| crystal | system | theory | remark | result |
|---|---|---|---|---|
| Si(111), with one H on each top Si atom | F atom (in HF, which has no bond to the surface; bonded to H; donating an H bond to F) of reacted XeF2 (split into Xe (with no bond to the surface), F (on Si) and HF (with H from the slab, with no bond to the surface)), coverage 0.87 per nm² | HSE06 ΔSCF on r2SCAN+rVV10 geometries | its lab check passed, but had no case like this; other products may be lower | F 1s XPS binding energy referred to the vacuum level of the surface before adsorption and calibrated to a single measured peak 691.19 eV |
| Mo(110)-(2×1) with 0.5 ML of O in threefold hollow sites | F atom (bonded to B; one of 2 alike) of intact adsorbed BF3, adsorbate coverage of 0.89 per nm² | r2SCAN ΔSCF on r2SCAN+rVV10 geometries | its lab check passed, but had no case like this | F 1s core-electron binding energy (CEBE) from EF on a scale anchored to one measured line 685.74 eV |